Formula & Space group & System & Functional & Remark & Result \\
\hline
ion-pair production in the gas phase (e + ScFCl$_{2}$ → ScFCl⁺ + Cl⁻ + e) & - & - & B2GP-PLYP-D3(BJ)//ωB97X-D3(BJ) & not checked against measurements & thermochemical threshold energy at 0 K 8.82 eV \\
amorphous InGaZnO4 of low density (5.24 g/cm³) & - & O atom (neighbours Ga at 1.81 Å (which has 4 O), Ga at 1.86 Å (3 O), In at 2.39 Å (4 O); 3.21 Å from the defect) at an O vacancy holding one H (charge -1; as H on metal; the missing O was bonded to 2 Ga and 1 Zn; nearest metals Ga at 2.0 Å, Ga at 2.2 Å, In at 2.6 Å, Zn at 2.6 Å and Ga at 3.3 Å) & LAK ΔSCF on r2SCAN geometries & not checked against measurements; a learned potential made the glass; it may ionize in a larger cell; metals trap two of the electrons, and in HSE06 such forms are almost never as stable as charge +1; without the cell's charged background, about 0.2 eV higher per unit of positive charge & core-level O 1s binding-energy shift (relative to its element's mean in the defect-free film) -0.78 eV \\
F-terminated Si(100)-(2×1) (one F per dimer atom) & - & etch step F2(g) → F (on a further Si) + F (on the site's neighbour Si and the site's own Sn), with the surface's Si-Sn (the named bond) parted (the first reaction of F2 near the Sn-Si back bond of (*Si)2SnF2; once the site has reacted with 1 F2; Sn in place of the reacting Si atom), 1.18 nm² surface cell & transition-state theory on RPBE//r2SCAN+rVV10 & r2SCAN+rVV10 missed its lab check on barriers; another bond may react more easily; the saddle may be that of another motion & log10 of the rate of crossing the barrier in s⁻¹ (from the gas at 1 Torr, per free site, 25 °C) -1.9; log10 of the rate of crossing the barrier in s⁻¹ (from the gas at 1 Torr, per free site, 250 °C) 0.4; log10 of the rate of crossing the barrier in s⁻¹ (from the gas at 1 Torr, per free site, 600 °C) 1.8 \\
C & Fd-3m & Nb on C's site & DD-RSH-CAM & not converged with the cell's size; less sure for a partly filled d or f shell & transition level above valence band (0/-1) 3.78 eV; transition level below conduction band (0/-1) 1.78 eV \\
amorphous Ir65C35 & - & melt-quenched & PBEsol & some light atoms bonded to each other; a learned potential made the glass & density 16.7 g/cm³ \\
β-Si$_{3}$N$_{4}$ & - & rhodium interstitial, N↑ − N↓ equivalent to 1 μB at q = +2 and 2 μB at q = +1 & r2SCAN & from an extrapolated curve; such barriers missed their lab check, and real ones can be far lower & Marcus capture barrier (hole capture at charge +1) 0.17 eV \\
HfO2 & Pca21 & interstitial O, charge -1, spin 1/2, about C1 symmetry, nucleus: Hf with 8 O at 2.06 to 2.49 Å, 2.1 Å from the atom with the most spin & PBEsol on HSE06 geometries & this charge is never the stable one; the electron may be partly the host's own & net spin on the atom (in its Voronoi cell) -0.008 electrons \\
[Cr(H$_{2}$O)$_{6}$]³⁺ + H$_{3}$SiO$_{4}$⁻ ⇌ [Cr(H$_{3}$SiO$_{4}$)(H$_{2}$O)$_{5}$]²⁺ + H$_{2}$O in water & - & ligand, in any protonation state: silicate & PBE0-D3(BJ)/SMD//B3LYP-D4 with 12 explicit outer waters & the same calculation in ωB97M-V/SMD missed its lab check; the method's mean absolute error on like measurements is 2.2 log units & log10 of the binding constant at 25 °C 5.2 \\
CH$_{3}$N(CH$_{3}$)CH$_{2}$C(CH$_{3}$)O/NiSi(010) (Ni/Si-terminated, axis convention b < a < c) & - & - & rev-vdW-DF2 & this method missed its lab check & adsorption energy (negative if bound) -2.92 eV; formation energy (against CH4(g), H2O(g), NH3(g) and H2(g)) 2.50 eV \\
SiGe cluster model GeH(SiH$_{3}$)(OH)-H undergoing Ge-H oxidation by aqueous HO$_{2}$⁻ & - & reactants plus 3 explicit H2O, etchant conc. 1 M, multistep oxidative route & PBE0-D3(BJ)/SMD//B3LYP-D4 & this method missed its lab check & Gibbs energy of the reactant complex relative to the separated reactants (25 °C) 5.6 kJ/mol; Gibbs energy of the intermediate relative to the separated reactants (adduct, 25 °C) 19.8 kJ/mol; Gibbs energy of the second transition state relative to the separated reactants (H-O forms, Ge-H breaks and O-O breaks, 25 °C) 100.1 kJ/mol; Gibbs energy of the product complex relative to the separated reactants (25 °C) -366.1 kJ/mol \\
bare α-Al$_{2}$O$_{3}$ (0001) substrate & - & C atom (bonded to 3 H and C; 2.7 Å above the adsorbate-free surface's top heavy atom) of intact adsorbed Ru(EtCp)2, adsorbed at an areal density of 0.73/nm² & HSE06 ΔSCF on r2SCAN+rVV10 geometries & its lab check passed, but had no case like this & core-level C 1s binding energy (from the vacuum level of the adsorbate-free surface, calibrated to one measured line) 290.70 eV \\
amorphous In-Ga oxide (In:Ga = 1:1) & - & H atom (of a hydroxyl; nearest O at 0.979 and 1.80 Å; its O has In at 2.17 Å (which has 6 O), In at 2.29 Å (7 O), In at 2.31 Å (5 O)) at interstitial H (charge -1; as a hydroxyl; nearest metals In at 2.4 Å, Ga at 2.5 Å, In at 2.5 Å, In at 2.7 Å and Ga at 3.0 Å) & r2SCAN & such values missed their lab check, which had only other elements; a learned potential made the glass; metals trap two of the electrons, and in HSE06 such forms are almost never as stable as charge +1; includes a lasting rearrangement of the glass & quadrupole coupling C_Q of ²H 0.247 MHz; field-gradient asymmetry η 0.08 \\